1. diamond cubic Si, (Pt_{Si}–Oᵢ) defect complex, charge +1, spin 1/2, about Cs symmetry, nucleus: Pt with 4 Si at 2.33 to 2.37 Å, part of the defect and with the most spin: HSE06 (remark: transition-metal guests' couplings missed their lab check; probably depends on the cell's size; much of the isotropic part may be the PAW potential's error; the orbital term is left out, and may be large) smallest-magnitude principal value of the ¹⁹⁵Pt hyperfine tensor 48.9 MHz, intermediate-magnitude principal value of the ¹⁹⁵Pt hyperfine tensor -521 MHz, largest-magnitude principal value of the ¹⁹⁵Pt hyperfine tensor -600 MHz, core-polarization part of the isotropic ¹⁹⁵Pt hyperfine coupling -56.6 MHz